Computed values

At the DFT-r2SCAN level, a (011)-oriented Sr$_{5}$Zr$_{3}$F$_{22}$ surface (P2$_{1}$2$_{1}$2) (2 F termination above F and F, from the bulk band edges) shows an ionisation energy of 8.87 eV. According to DFT-r2SCAN, the (001) surface of InV2O5 (Cmcm) (ending in InO over O) has a WF of 4.78 eV. According to DFT-r2SCAN, a (001)-oriented BaMg$_{2}$OsH$_{8}$ surface (P4$_{2}$/mmc) (a half-occupied layer of BaH$_{2}$ termination above H, from the bulk band edges) has an ionisation energy of 4.18 eV. At the r2SCAN+rVV10 with HSE06 band edges level, the point defect Mg$_{\mathrm{Al}}$ in ordered Ga$_{0.25}$Al$_{0.75}$Sb (P-43m) (at the allowed chemical potentials that minimize its formation energy) shows a ΔE$_{f}$(q = 0) with the Fermi energy at the VBM of 0.96 eV and a ΔE$_{f}$(q = -1) with the Fermi energy at the VBM of 1.01 eV. At the DFT-r2SCAN level, the point defect Va$_{\mathrm{Sr}}^{0}$ in SrAlGe (P-6m2) (Sr-rich) shows an energy of formation of 2.11 eV. At the r2SCAN+rVV10 level, GdH$_{2}$Br (R-3m) shows an average volume per atom of 16.1 Å³/atom. According to DFT-r2SCAN, Al on Zr's site next to Sc on Hf's site in HfZrO4 (Pc) (an ordered alloy) (remark: Al_Zr–Sc_Hf(+2) can rearrange into a lower defect; the host may rearrange around Al_Zr–Sc_Hf(+2); the host may rearrange around Al_Zr–Sc_Hf(0); Al_Zr–Sc_Hf can rearrange into a lower defect) has an ε(0/+2) − E$_{v}$ of -0.13 eV. At the r2SCAN+U+rVV10 level, CuMn3O8 (R-3m) shows a Φ$_{monolayer}$ of 8.29 eV, a net magnetisation M of the isolated layer of 8 μB per formula unit, a monolayer thickness excluding van der Waals radii of 1.91 angstrom, a strain ε of the layer when freed from the bulk of -0.3 %, a center-to-center distance between adjacent layers in the bulk of 4.37 angstrom and a d$_{min}$ (interlayer, atom to atom) of 2.97 angstrom. At the r2SCAN with HSE06 band edges level, the point defect Va$_{\mathrm{O}}$ in AgCu$_{3}$O$_{2}$ (R-3m) (at the allowed chemical potentials that minimize its formation energy) (remark: further charges may be stable) shows a ΔE$_{f}$(q = 0) with the Fermi energy at the VBM of 0.77 eV. At the DFT-HSE06 level, a (001)-oriented C$_{4}$H$_{14}$CdCl$_{4}$N$_{2}$ surface (P2$_{1}$/c) (HCl termination above H, from the bulk band edges) shows an E$_{vac}$ − E$_{CBM}$ of 2.97 eV. According to r2SCAN+rVV10 with HSE06 band edges, Mg on Cu's site in CuGaTeSe (Cc) (in the growth that favours it most) has a formation energy (E$_{F}$ = E$_{g}$/2) of 0.87 eV. According to DFT-r2SCAN, a (001)-oriented HfNiCuSi$_{2}$ surface (I-4m2) (a half-occupied layer of NiCu termination above Si) has a mean of the two principal surface stresses (tension positive) of 0.5 N/m. At the r2SCAN with HSE06 band edges level, the point defect Be$_{\mathrm{B}}$ in stillwellite-type BaBPO$_{5}$ (remark: further charges may be stable) shows a ZPL energy for electron capture by the 0 charge state of 5.79 eV, a Franck-Condon shift d$_{FC}$ for capture of an electron by a center of charge 0 of 1.57 eV, an average phonon energy ⟨ħω⟩ for electron trapping at a defect of charge 0 of 97 meV, a classical activation energy for non-radiative electron capture by a centre of charge 0 of 2.84 eV, an emission maximum assuming radiative electron capture by a center of charge 0 of 4.22 eV and a photoluminescence linewidth at 300 K for recombination of a conduction-band electron with the defect in charge state 0 of 0.94 eV. At the r2SCAN with HSE06 band edges level, vanadium replacing Cu in CuPdSbS$_{3}$ (P2$_{1}$2$_{1}$2$_{1}$) (at the allowed chemical potentials that minimize its formation energy) (remark: further charges may be stable) shows a formation energy (E$_{F}$ = E$_{g}$/2) of 1.64 eV. According to DFT-HSE06, the P$_{\mathrm{In}}$-Se$_{\mathrm{P}}$ complex in InP (remark: shallow levels aren't counted) has a maximum stable charge of 2 e and a lower limit of the stable charge-state range of 1 e. According to r2SCAN with HSE06 band edges, the point defect Li$_{\mathrm{Zn}}$ in MgZn$_{2}$Se$_{3}$ (Cc) (4a site at (0.0, 0.25, 0.5)) (remark: further charges may be stable) has a ZPL energy for electron capture by the 0 charge state of 2.35 eV. According to DFT-HSE06, a (001)-oriented β-ReCl$_{4}$ surface (Cl termination above Cl and Cl, from the bulk band edges) has an ionisation energy of 7.61 eV. At the r2SCAN with HSE06 band edges level, the point defect Si$_{\mathrm{C}}$ in 15R-SiC (R3m) (3a site at (0, 0, 0.05)) shows a ZPL energy for electron capture by the +1 charge state of 2.27 eV, a Franck-Condon shift d$_{FC}$ for capture of an electron by a center of charge +1 of 0.25 eV, an average phonon energy ⟨ħω⟩ for electron trapping at a defect of charge +1 of 90 meV, a HR factor S, lower limit (e⁻ capture, charge state +1) of 2.8, a classical activation energy for non-radiative electron capture by a centre of charge +1 of 3.98 eV and an emission maximum assuming radiative electron capture by a center of charge +1 of 2.01 eV. According to DFT-r2SCAN, a (001)-oriented Mn$_{2}$Ni$_{4}$GaAl surface (P4/mmm) (a half-occupied layer of MnGa termination above 2 Ni) has a WF of 4.08 eV. According to DD-RSH-CAM, As vacancy in K3Al2As3 (P21/m) (site 2e at 0.67 0.25 0.26) (remark: further charges may be stable) has an ε(−2/−1) − E$_{v}$ of 2.40 eV and an E$_{c}$ − ε(−2/−1) of 0.08 eV. According to r2SCAN with HSE06 band edges, O vacancy in P2Te2O9 (Cc) (site 4a at 0.07 0.09 0.17) has an ε(0/+2) − E$_{v}$ of 2.78 eV, an E$_{c}$ − ε(0/+2) of 2.29 eV, an acceptor ionization energy (−1/0) of 3.97 eV, an E$_{c}$ − ε(−1/0) of 1.10 eV, an ε(−2/−1) − E$_{v}$ of 4.03 eV and an E$_{c}$ − ε(−2/−1) of 1.04 eV. At the DFT-r2SCAN level, a chemically disordered alloy of Zr$_{2}$Se$_{0.25}$S$_{0.75}$ (Pnnm) shows a mixing enthalpy of 6.8 meV atom⁻¹, an alloy interaction parameter of 0.109 eV per shared site, a volumetric mass density of 6.57 g/cm3 and a unit-cell volume increase over the Vegard value of 0.1 %. According to DD-RSH-CAM, the point defect Ni$_{\mathrm{Bi}}$ in rhombohedral BiI$_{3}$ has an acceptor ionization energy (−1/0) of 0.08 eV and an E$_{c}$ − ε(−1/0) of 3.43 eV. At the r2SCAN with HSE06 band edges level, P on Si's site in Ag4SiO4 (P42/n) (in equilibrium with the phases into which the crystal would decompose) (remark: further charges may be stable) shows a formation energy (E$_{F}$ = E$_{g}$/2) of 0.55 eV.